Simulation summary

[rev-vdW-DF2] manganese cobalt nickel germanide (Mn₂CoNiGe₂) (P6̄m2, #187), -0.5% biaxial strain in the (0001) plane: electronic density of states near the Fermi level (within about 0.2 eV) = 0.780 states/eV per atom, spin polarization ratio near the Fermi energy = -19.30 %, largest single-site spin moment (m_max) = 2.582 μ_B, energy difference ΔE with respect to the unstrained lattice = 0.881 meV atom⁻¹, half-trace of the in-plane stress tensor (compression negative) = -1.993 GPa
[CHGNet 0.3.0 (machine-learned potential)] WGe2 (I4/mmm), +1% biaxial strain in the (100) plane: volume = 16 A^3/atom
[DFT (PBE)] SnSe (P63mc) (remark: doubtful: it includes the strain energy of another functional's geometry): relative energy vs. the Pnma polymorph = 101.3 meV atom⁻¹
[rev-vdW-DF2] boron nitride (P6̄m2, #187), +3% biaxial strain in the (0001) plane: lowest q = 0 optical phonon frequency ν_opt (minus sign if imaginary) = 58.81 cm^-1